BaSeO<sub>4</sub> [P2<sub>1</sub>/c] (calculated at 300 K) was studied in DFT-r2SCAN, where its κ<sub>L</sub> equals 1.5 W m⁻¹ K⁻¹, its lattice thermal conductivity κ<sub>pure</sub> of isotopically pure material equals 1.5 W m⁻¹ K⁻¹, its lattice thermal conductivity at a grain size of 100 nm equals 1.3 W m⁻¹ K⁻¹, its lattice thermal diffusivity α<sub>L</sub> equals 0.78 mm²/s and its C<sub>v</sub>-weighted anharmonic phonon linewidth as % of frequency equals 2.8.

Within r2SCAN + spin-orbit coupling, Cr<sub>2</sub>ZrSe<sub>4</sub> [C2/m] is found to have a magnetocrystalline anisotropy K of 0.012 MJ/m³ and an E<sub>MAE</sub> of 0.0054 meV per magnetic atom.

CuPdIrS<sub>4</sub> [Imma] was studied in DFT-r2SCAN, where its Ir-site V<sub>zz</sub> equals -11.2 ×10²¹ V/m² and its EFG asymmetry parameter η at the Ir site equals 0.13.

Pd<sub>8</sub>Pt<sub>2</sub>Ga [C2/m] was studied in DFT-r2SCAN, where its Pt-site V<sub>zz</sub> equals -4.68 ×10²¹ V/m² and its EFG asymmetry parameter η at the Pt site equals 0.01.

the Si<sub>0.90625</sub>Sn<sub>0.09375</sub>/Si<sub>0.25</sub>Ge<sub>0.75</sub> interface, pseudomorphic on Si<sub>0.25</sub>Ge<sub>0.75</sub>(001) was studied in HSE06 + spin-orbit coupling (remark: the electron barrier from the first layer into the second missed its lab check), where its barrier height for holes going from Si<sub>0.90625</sub>Sn<sub>0.09375</sub> to Si<sub>0.25</sub>Ge<sub>0.75</sub> equals -0.335 eV and its calculated bandgap of Si<sub>0.90625</sub>Sn<sub>0.09375</sub> equals 0.804 eV.

Iron-57 Mössbauer spectra of CeFeRhSi<sub>2</sub> [I-4m2] was studied in DFT-r2SCAN, where its quadrupolar splitting for Fe equals 0.12 mm/s, its Fe-site V<sub>zz</sub> equals 0.69 ×10²¹ V/m², its EFG asymmetry parameter η at the Fe site equals 0.38 and its spin magnetic moment in the Fe atomic sphere equals 1.48 Bohr magnetons.

Within r2SCAN + spin-orbit coupling, Cr2Ni6Rh [Fmmm] is found to have an orbital moment μ<sub>L</sub> of Cr for spins parallel to the c axis of 0.008 Bohr magnetons, an orbital moment μ<sub>L</sub> of Rh for spins parallel to the c axis of 0.011 Bohr magnetons, an orbital moment per Cr atom (M ∥ a) of 0.011 Bohr magnetons and an orbital moment per Rh atom (M ∥ a) of 0.009 Bohr magnetons.

Within DFT-r2SCAN, Au2Zn [Immm] is found to have an Au-site V<sub>zz</sub> of 7.31 ×10²¹ V/m², an EFG asymmetry parameter η at the Au site of 0.24, a magnitude of e²qQ/h at the Au site of 96.7 MHz and a highest-frequency Au NQR line of 48.8 MHz.

K2TeSe2 [Cmc21] was studied in r2SCAN+rVV10 shifted to the HSE06 gap, where its linear absorption coefficient (direct transitions, 589 nm) equals 18 per μm.

Within DFT-r2SCAN, Sr<sub>5</sub>Sn<sub>2</sub>As [I4/mcm] is found to have an As 4p orbital occupancy per atom of 4.9 and an occupied As 4p band centre relative to the VBM of -1.84 eV.

CsPt(SO<sub>4</sub>)<sub>2</sub> [P-1] was studied in DFT-r2SCAN, where its C<sub>V</sub> at 50 K equals 60 J/(mol K), its C<sub>V</sub> at 100 K equals 103 J/(mol K), its C<sub>V</sub> at 200 K equals 161 J/(mol K), its C<sub>V</sub> at 298 K equals 200 J/(mol K), its C<sub>V</sub> at 600 K equals 259 J/(mol K) and its C<sub>V</sub> at 1000 K equals 283 J/(mol K).

AuIn<sub>2</sub>Se [Cmc2<sub>1</sub>] was studied in r2SCAN+rVV10, where its Au-site V<sub>zz</sub> equals 18.1 ×10²¹ V/m², its EFG asymmetry parameter η at the Au site equals 0.29, its magnitude of e²qQ/h at the Au site equals 239 MHz and its highest-frequency Au NQR line equals 121 MHz.